DFT results

[r2SCAN+rVV10] monoclinic C₈H₆BrNS₂ [#4]: bulk modulus divided by modulus of rigidity = 2.62, speed of longitudinal sound waves = 3.11 km/s, S-wave velocity VS = 1.57 km/s, mean sound speed = 1.76 km/s, Debye temperature θD = 228 K, theoretical minimum κL = 0.66 W m-1 K-1
[r2SCAN+rVV10] Nb3TeBr4Cl3 [P3m1]: C11 = 92.3 GPa, C12 = 25.2 GPa, C13 = 3.2 GPa, C33 = 26.2 GPa, C44 = 4.7 GPa, C14 = -0.1 GPa
[r²SCAN] orthorhombic RuPt₂ intermetallic [#71]: reflectance (λ = 450 nm) = 74 %, reflectance (λ = 550 nm) = 75 %, reflectance (λ = 633 nm) = 76 %, reflectance (λ = 650 nm) = 76 %
[r2SCAN+U] Ra2CrNbO6 [Fm-3m]: absolute value of the nuclear quadrupole coupling constant of oxygen = 3.05 MHz, position of the highest-frequency peak in the oxygen NQR spectrum = 0.915 MHz